First-principles data

- SnHg3Se4 (I-42m): WC (remark: without LO-TO splitting) highest Γ-point phonon frequency 176 cm-1
- CaCo4P2 (P4_2/mnm): r²SCAN+SOC DOS within ~0.4 eV of EF 0.840 states/eV per atom
- CdInSbSe, (11-20) film, about 9 Å thick (on the ordered crystal's own axes), with P for the outermost Sb: LDA electron affinity χ 4.52 eV
- TaNb2WC4 (R3m), (11-20) surface, 7.8 Å film: rev-vdW-DF2 theoretical energy band gap 0.00 eV
- ordered ZnS0.5Te0.5 (R3m): PBE0@PBE theoretical largest energy gap near the Fermi level 1.849 eV, theoretical E_LUMO − E_HOMO 1.849 eV; vs experimental value: ZnS0.5Te0.5 (alloy): band gap = 2.36 eV
- AlB2-type zirconium diboride, Cu replacing Zr, with 12.5% copper: vdW-DF2 DOS within ~0.4 eV of EF 0.168 states/eV per atom
- ruthenium, neutral H interstitial, 36-atom supercell: PBEsol DOS within ~0.4 eV of EF 0.747 states/eV per atom
- Sr2AuGa4Ge3 (P-4m2), neutral Sr interstitial, 40-atom cell, from the pure elements: HSE06 (remark: doubtful: it includes the strain energy of another functional's geometry) E_f 2.05 eV
- Hf6ZrNbN8 (Cm), neutral N vacancy (site 7 of 8), 48-atom cell: r²SCAN (remark: doubtful: the cells may differ in a second way, such as a distortion that only some of them made, so their differences needn't come from the stated change) DOS within ~0.4 eV of EF 0.304 states/eV per atom
- Sc4Ni2GaGe4 (110) surface (C2/m), d_slab = 7.6 Å: HSE06 DOS within ~0.2 eV of EF 0.451 states/eV per atom
- Sr4Cu2Al3 (110) surface (C2/m), d_slab = 11.7 Å: HSE06 DOS within ~0.2 eV of EF 0.510 states/eV per atom
- CaTiIr2Ge (I-4m2): LDA theoretical energy band gap 0.00 eV